Simulation summary

- MoNi₂Si₃ in Pmc2₁, neutral Ni-on-Si antisite (NiSi) (9-fold site), 24-atom supercell, referenced to the pure elements: PET-OMat-S (machine-learned potential) E_form 1.98 eV
- Hf6C5O in C2/m, neutral Hf vacancy (site 1 of 2), 36-atom cell, from the pure elements: r2SCAN-L (remark: doubtful: it includes the strain energy of another functional's geometry) E_form 6.17 eV
- Fe₃Co₄Pt₂Ni in P4mm, neutral Co-site vacancy (VCo) (site 4 of 4), 40-atom supercell, referenced to the pure elements: GGA-PBEsol E_form 1.21 eV
- Ga₈As₅Sb₃ in Pmm2, neutral As-on-Ga antisite (AsGa) (site 1 of 6), 32-atom supercell, referenced to the pure elements: GGA-PBEsol E_form 1.66 eV
- SrPdF₆ in R-3, neutral native Pd interstitial (Pdᵢ), 32-atom supercell, referenced to the pure elements: DFT-LDA (remark: doubtful: it includes the strain energy of another functional's geometry) E_form 1.88 eV
- FeB-type HfSi, neutral native Si interstitial (Siᵢ), supercell of 32 atoms, under silicon-rich conditions: PET-MAD-S 1.6 (machine-learned potential) E_form 4.24 eV
- Cu₂In₂SiS₆ in Cc, neutral In-site vacancy (VIn) (site 1 of 2), 44-atom supercell, referenced to the pure elements: r²SCAN E_form 3.13 eV
- Hf₃Zr₃CN₅ in Pmm2, neutral N-site vacancy (VN) (site 5 of 5), 24-atom supercell, referenced to the pure elements: GGA-PBEsol E_form 3.27 eV
- ZrTiN₂ in P-3m1, neutral Zr-on-Ti antisite (ZrTi) (site 2 of 2), 48-atom supercell, referenced to the pure elements: HSE (remark: doubtful: it includes the strain energy of another functional's geometry) E_form -0.18 eV
- Lu5Ga3O in Fmmm, neutral Ga vacancy (14-fold site), 36-atom cell, from the pure elements: r2SCAN+rVV10 E_form 3.84 eV
- Ca₄GaSb in P4/mmm, neutral Ca-site vacancy (VCa), 24-atom supercell, referenced to the pure elements: r2SCAN+SOC E_form 1.81 eV
- Pt5NiGe3 in Cm, neutral Pt-on-Ge antisite (next to 1 Ni and 8 Pt), 27-atom cell, from the pure elements: PET-MAD-S 1.6 (machine-learned potential) E_form 1.14 eV
- Y3Pd12Bi in P4/mmm, neutral Y interstitial, 32-atom cell, from the pure elements: r²SCAN (remark: doubtful) E_form 4.28 eV
- RbKAgP in P2₁/m, neutral P-site vacancy (VP), 32-atom supercell, referenced to the pure elements: GGA-PBEsol (remark: doubtful) E_form 2.71 eV
- Ga₂AlN₂As in Pm, neutral As-on-Ga antisite (AsGa) (site 1 of 4), 24-atom supercell, referenced to the pure elements: PET-OMat-S (machine-learned potential) E_form 2.35 eV
- BaHfS3 in Cmcm, neutral Hf interstitial, 30-atom cell, from the pure elements: MACE-MPA-0 (machine-learned potential) E_form -0.72 eV
- In₃Ga₂P₂Sb₃ in Cm, neutral Sb-on-In antisite (SbIn) (next to 4 Sb), 30-atom supercell, referenced to the pure elements: GGA-PBEsol E_form 1.22 eV
- Ir₅GaAl₄ in P4/mmm, neutral Ir-on-Al antisite (IrAl) (site 2 of 2), 40-atom supercell, referenced to the pure elements: r²SCAN E_form 3.99 eV
- Ga₆PAs₅ in P-4m2, neutral Ga-site vacancy (VGa) (site 2 of 3), 24-atom supercell, referenced to the pure elements: WC (remark: doubtful: it includes the strain energy of another functional's geometry) E_form 3.10 eV
- YAu₃Ga₂ in P-1, neutral native Ga interstitial (Gaᵢ), 24-atom supercell, referenced to the pure elements: HSE (remark: doubtful: it includes the strain energy of another functional's geometry) E_form 1.01 eV
- GaAl₇P₈ in P3m1, neutral P-site vacancy (VP) (site 4 of 8), 64-atom supercell, referenced to the pure elements: r²SCAN E_form 4.55 eV
- Rb₂AgBr₃ in Pnma, neutral Br-site vacancy (VBr) (site 2 of 3), 48-atom supercell, referenced to the pure elements: GGA-PBEsol (remark: doubtful) E_form 3.54 eV
- CaAg₅In in I-4m2, neutral He interstitial (Heᵢ), 28-atom supercell, referenced to the pure elements: PET-OMat-S (machine-learned potential) E_form 1.05 eV
- Sc₃Ir₂Sn in P4/mmm, neutral Ir-site vacancy (VIr), 24-atom supercell, referenced to the pure elements: GGA-PBEsol E_form 2.43 eV